- clean molybdenum (110) surface, ordered monolayer of the phosphonic acid C6H6F9O3P (R-PO(OH)2 → RPO3H* + ½ H2, R = 1H,1H,2H,2H-perfluorohexyl), Γ = 2.86 molecules nm⁻², 1/cell: optB88-vdW on rev-vdW-DF2 geometries (remark: not checked against measurements) monolayer formation energy per molecule from the uncoated substrate and the vapor (negative values favorable) -3.44 eV
- clean tungsten (110) surface, ordered monolayer of the sulfonic acid C12H26O3S (R-SO3H → RSO3* + ½ H2, R = dodecyl), Γ = 4.72 molecules nm⁻², 1/cell: rev-vdW-DF2 (remark: not checked against measurements) monolayer formation energy per molecule from the uncoated substrate and the vapor (negative values favorable) -3.43 eV, reaction energy per unit area relative to the uncoated surface and gas-phase molecules (negative = favorable) -16.2 eV/nm², work function Φ of the uncoated substrate 5.07 eV
- bare α-Al2O3(0001), ordered monolayer of the phosphonic acid C6H7O3P (R-PO(OH)2 → RPO3H* + H*, R = phenyl, H* on a surface anion), 3.41 molecules per nm², 2 per cell: BEEF-vdW on rev-vdW-DF2 geometries (remark: not checked against measurements; protons moved, so the layer isn't quite the equation's product; includes a rearrangement of the surface) monolayer formation energy per molecule from the uncoated substrate and the vapor (negative values favorable) -3.62 eV
- bare Cu(111), ordered monolayer of the carboxylic acid C13H26O2 (R-COOH → RCOO* + ½ H2, R = dodecyl), 5.21 molecules per nm², 2 per cell: r2SCAN+rVV10 on rev-vdW-DF2 geometries (remark: not checked against measurements) monolayer formation energy per molecule from the uncoated substrate and the vapor (negative values favorable) -1.78 eV, work function Φ of the uncoated substrate 4.95 eV
- bare monoclinic WO3(001), ordered monolayer of the thiol C11H24OS (R-SH → RS* + H*, R = 11-hydroxyundecyl, H* on a surface anion), 3.69 molecules per nm², 2 per cell: optB88-vdW on rev-vdW-DF2 geometries (remark: not checked against measurements; protons moved, so the layer isn't quite the equation's product) monolayer formation energy per molecule from the uncoated substrate and the vapor (negative values favorable) -2.39 eV
- clean (100) facet of TiN, ordered monolayer of the amine C12H27N (R-NH2 → RNH2*, R = dodecyl), Γ = 3.2 molecules nm⁻², 2/cell: BEEF-vdW on rev-vdW-DF2 geometries (remark: not checked against measurements) monolayer formation energy per molecule from the uncoated substrate and the vapor (negative values favorable) -1.31 eV, work function Φ of the uncoated substrate 3.14 eV
- clean (-111) surface of monoclinic HfO<sub>2</sub>, ordered monolayer of the sulfonic acid C18H38O3S (R-SO3H → RSO3* + H*, R = octadecyl, H* on a surface anion), Γ = 4.58 molecules nm⁻², 2/cell: r2SCAN+rVV10 on rev-vdW-DF2 geometries (remark: not checked against measurements) monolayer formation energy per molecule from the uncoated substrate and the vapor (negative values favorable) -4.06 eV
- bare Ru(0001), ordered monolayer of the thiol C12H26S (R-SH → RS* + ½ H2, R = dodecyl), 5.29 molecules per nm², 1 per cell: optB88-vdW on rev-vdW-DF2 geometries (remark: not checked against measurements) monolayer formation energy per molecule from the uncoated substrate and the vapor (negative values favorable) -3.32 eV
- α-cristobalite SiO<sub>2</sub>(101) slab with a single-silanol surface coverage of 4.9 per nm², ordered monolayer of the silanetriol C4H12O3Si (O-H* + R-Si(OH)3 → O-Si(OH)2R* + H2O, R = butyl), Γ = 2.45 molecules nm⁻², 1/cell: r2SCAN+rVV10 on rev-vdW-DF2 geometries (remark: not checked against measurements; the silanes aren't cross-linked) monolayer formation energy per molecule from the uncoated substrate and the vapor (negative values favorable) -1.12 eV
- clean gold (111) surface, ordered monolayer of the thiol C11H25NS (R-SH → RS* + ½ H2, R = 11-aminoundecyl), Γ = 4.58 molecules nm⁻², 1/cell: rev-vdW-DF2 (remark: not checked against measurements; without the metal adatoms that real thiolates bind; without the herringbone reconstruction) monolayer formation energy per molecule from the uncoated substrate and the vapor (negative values favorable) -1.54 eV, reaction energy per unit area relative to the uncoated surface and gas-phase molecules (negative = favorable) -7.0 eV/nm²
- clean silver (111) surface, ordered monolayer of the thiol C18H38S (R-SH → RS* + ½ H2, R = octadecyl), Γ = 5.56 molecules nm⁻², 2/cell: r2SCAN+rVV10 on rev-vdW-DF2 geometries (remark: not checked against measurements; without the metal adatoms that real thiolates bind) monolayer formation energy per molecule from the uncoated substrate and the vapor (negative values favorable) -2.32 eV
- bare anatase TiO2(101), ordered monolayer of the phosphonic acid C11H25O4P (R-PO(OH)2 → RPO3H* + H*, R = 11-hydroxyundecyl, H* on a surface anion), 5.17 molecules per nm², 2 per cell: optB88-vdW on rev-vdW-DF2 geometries (remark: not checked against measurements; protons moved, so the layer isn't quite the equation's product) monolayer formation energy per molecule from the uncoated substrate and the vapor (negative values favorable) -3.41 eV
- Si(111), with one H on each top Si atom, ordered monolayer of the alkyne C14H26 (Si-H* + R-C≡CH → Si-CH=CHR*, R = dodecyl), 3.13 molecules per nm², 2 per cell: BEEF-vdW on rev-vdW-DF2 geometries (remark: not checked against measurements) monolayer formation energy per molecule from the uncoated substrate and the vapor (negative values favorable) -2.61 eV
- clean (111) facet of Cu<sub>2</sub>O, ordered monolayer of the thiol C10H5F17S (R-SH → RS* + H*, R = 1H,1H,2H,2H-perfluorodecyl, H* on a surface anion), Γ = 1.61 molecules nm⁻², 1/cell: optB88-vdW on rev-vdW-DF2 geometries (remark: not checked against measurements; a non-stoichiometric surface may be more stable; includes a rearrangement of the surface) monolayer formation energy per molecule from the uncoated substrate and the vapor (negative values favorable) -3.04 eV
- clean (-111) surface of monoclinic ZrO<sub>2</sub>, ordered monolayer of the thiol C6H6S (R-SH → RS* + H*, R = phenyl, H* on a surface anion), Γ = 4.51 molecules nm⁻², 2/cell: optB88-vdW on rev-vdW-DF2 geometries (remark: not checked against measurements; protons moved, so the layer isn't quite the equation's product) monolayer formation energy per molecule from the uncoated substrate and the vapor (negative values favorable) -1.49 eV
- 4H-SiC(0001), with one OH on each top Si atom, ordered monolayer of the silanetriol C12H28O3Si (O-H* + R-Si(OH)3 → O-Si(OH)2R* + H2O, R = dodecyl), Γ = 4.07 molecules nm⁻², 1/cell: optB88-vdW on rev-vdW-DF2 geometries (remark: not checked against measurements; on the hexagonally stacked one of this polytype's two terraces; the silanes aren't cross-linked) monolayer formation energy per molecule from the uncoated substrate and the vapor (negative values favorable) -1.85 eV
- clean iridium (111) surface, ordered monolayer of the thiol C8H18S (R-SH → RS* + ½ H2, R = octyl), Γ = 3.93 molecules nm⁻², 1/cell: BEEF-vdW on rev-vdW-DF2 geometries (remark: not checked against measurements; a thicker slab probably binds a little more strongly) monolayer formation energy per molecule from the uncoated substrate and the vapor (negative values favorable) -1.87 eV
- bare Co(0001), ordered monolayer of the phosphonic acid C11H25O3P (R-PO(OH)2 → RPO3H* + ½ H2, R = undecyl), 4.76 molecules per nm², 1 per cell: rev-vdW-DF2 (remark: not checked against measurements) monolayer formation energy per molecule from the uncoated substrate and the vapor (negative values favorable) -2.57 eV, reaction energy per unit area relative to the uncoated surface and gas-phase molecules (negative = favorable) -12.2 eV/nm², work function Φ of the uncoated substrate 5.23 eV